| crystal | symmetry | case | functional | result |
|---|---|---|---|---|
| RbHg4In2Ga3Se6S6 | P1 | - | r²SCAN | theoretical density 5.60 g cm⁻³; energy above the convex hull of competing phases 35 meV atom⁻¹; cohesive energy (E_coh) 2.87 eV/atom |
| B2 TiRu | - | (110)-oriented surface, slab: large | RPBE | Ead of H using RPBE -0.82 eV |
| ZnBe4Se5 | Cmc21 | (110)-oriented surface | r2SCAN+rVV10 | surface formation energy 0.61 J m⁻² |
| RbZr4O2N3 | R-3m | - | r²SCAN | formation energy -2.08 eV/atom |
| CeZr6Sn16TcO48 | C2/m | (100)-oriented surface | r²SCAN | surface formation energy 2.85 J m⁻² |
| TiTa6V12WS38 | P3 | - | r²SCAN | theoretical density 4.67 g cm⁻³; cohesive energy (E_coh) 5.07 eV/atom; N(EF) 0.199 per eV per atom |
| NiZr2N2Se2 | R-3m | (10-11)-oriented surface | r²SCAN | surface formation energy 0.96 J m⁻² |
| rock-salt BaTe | Fm-3m | - | HSE06 | calculated electronic band gap 2.33 eV |
| CsTi3O6 | Immm | - | r2SCAN+rVV10 | modulus of rigidity (G) 35 GPa; Young's modulus 91 GPa |
| Ta3Ni5Sb5 | C2 | neutral nickel-site vacancy | r²SCAN | ΔM_tot per vacancy 0.00 Bohr magnetons |
| Zn4Mn3Fe4O16 | Cm | - | r2SCAN+U | calculated direct band gap 1.67 eV |
| Nb3V7O20 | Cm | (1-10)-oriented surface | RPBE | Ead of H using RPBE -0.17 eV |